Simulation summary

compound & space group & system & method & remark & result \\
\hline
Sr2Pt4Ga3Sb & P-4m2 & neutral Pt vacancy (site 1 of 3), 30-atom cell, from the pure elements & DFT (r2SCAN) & - & defect formation enthalpy ΔH$_{f}$ 1.3 eV \\
LaRh$_{6}$Ge$_{4}$ & P$\bar{6}$m2 & substitutional silicon on the germanium site (Si$_{\mathrm{Ge}}$) (9-fold site), 25% Si-doped & DFT (r2SCAN) & - & a 7.132 Å; c lattice constant 3.860 Å; average of the 9 shortest interatomic distances from the doping site 2.480 Å; volume change per atom -1.791 % \\
InGaS$_{3}$ & Cmc2$_{1}$ & two-dimensional structure, 1 monolayer & rev-vdW-DF2 & - & hole effective mass m$_{h}$* harmonically averaged over directions 0.766 m_e \\
Y8AuGe5 & I-4 & As substituting for Ge (site 1 of 2), 1 in 10 & DFT (r2SCAN) & - & a 8.814 Å; c lattice constant 8.907 Å; average of the 8 shortest interatomic distances from the doping site 3.074 Å; volume change per atom -0.303 % \\
Cs$_{2}$VF$_{4}$ & I4/mmm & - & DFT (r2SCAN) & not the ground state & formation energy from the elements -3.0 eV/atom \\
Ir$_{4}$Co$_{2}$Ru$_{3}$ & Immm & - & vdW-DF2 & - & density of states N(E) averaged over approximately E$_{F}$ ± 0.4 eV 1.056 states/eV per atom \\
Al$_{2}$InAs$_{3}$ & Cmc2$_{1}$ & - & hybrid DFT (HSE06) & - & V/N 25 Å3/atom \\
InAl3P3As & Pmm2 & Ge substituting for P (site 3 of 3), 1 in 12 & PET-OMAD-S (machine-learned potential) & - & substitution energy 2.0 eV \\
BaMgF$_{4}$ & - & film with its surfaces parallel to the (010) planes, roughly 7 Å in thickness, outermost F sites occupied by H & DFT (PBEsol) & - & EA 2.2 eV \\
La6CuSe5 & C2/m & - & PET-OMat-S (machine-learned potential) & - & V/N 28 Å3/atom \\
ZrPtSe$_{4}$ & C2/m & - & HSEsol & - & theoretical minimum vertical band gap 1.019 eV; hole effective mass m$_{h}$* harmonically averaged over directions 0.485 m_e \\
Sc$_{3}$MnS$_{4}$ & Pm$\bar{3}$m & - & DFT (r2SCAN) & - & formation energy from the elements -1.9 eV/atom \\